Computed values

r²SCAN gives BiCrO4 (space group I41/amd) (remark: the magnetic order is undecided) a magnetization M of 0.17 μB/atom. GGA-PBE gives NaCa4Sb3 (space group I4/mcm) a magnetization M of 0.10 μB/atom. GGA-PBE gives LuNbO4 (space group Cmcm) a magnetization M of 0.00 μB/atom. GGA-PBE predicts that CsBi (space group I41/a) has a magnetization M of 0.00 μB/atom. r2SCAN+rVV10 predicts that TiNbS4 (space group C2/m) has a magnetization M of 0.00 μB/atom. r²SCAN gives W2OsB (space group Pnma) a magnetization M of 0.00 μB/atom. HSE predicts that Rh2O3(II)-type Al2O3 has a magnetization M of 0.00 μB/atom. r²SCAN predicts that MnCrO3(OH) (space group Pm) has a magnetization M of 0.00 μB/atom. r²SCAN predicts that Ba4Zn3Ga5 (space group P-6m2) has a magnetization M of 0.04 μB/atom. r²SCAN predicts that Co3Si (space group P63/mmc) has a magnetization M of 0.99 μB/atom. r2SCAN+rVV10 gives Li2SiH4Cl2 (space group P3) a magnetization M of 0.00 μB/atom. r²SCAN predicts that ZnCoS2 (space group I-42d) has a magnetization M of 0.00 μB/atom. GGA-PBE predicts that K2Ag4S3 (space group C2/m) has a magnetization M of 0.00 μB/atom. HSE predicts that NaCu3S2 (space group C2/m) has a magnetization M of 0.00 μB/atom. r²SCAN gives Fe4Co11Cu (space group P-43m) a magnetization M of 2.03 μB/atom. r²SCAN predicts that SrNbMo2Te3 (space group Pm) has a magnetization M of 0.00 μB/atom.